First-principles data

With DFT-PBEsol, we obtain for a P_Ge center (next to 4 Pt) in Ti4Pt3NiGe4 [Amm2, #38] (substituted fraction x = 1/8) a substitution energy of 0.36 eV.